Within r²SCAN + spin-orbit coupling, hole carriers in lanthanum lutetium oxide (#167) is found to have a thermopower at 600 K for a doping level of 1e+18 cm⁻³ of 739 μV K⁻¹, a thermopower at 600 K for a doping level of 1e+19 cm⁻³ of 541 μV K⁻¹, a thermopower at 600 K for a doping level of 1e+20 cm⁻³ of 349 μV K⁻¹ and a thermopower at 600 K for a doping level of 1e+21 cm⁻³ of 181 μV K⁻¹.
Within r2SCAN, Ti3Se4 (#176) is found to have a wavenumber shift per unit pressure of the highest-lying mode of 5.2 cm-1/GPa, a Grüneisen parameter of the highest-frequency mode of 0.99 and a B of 58 GPa.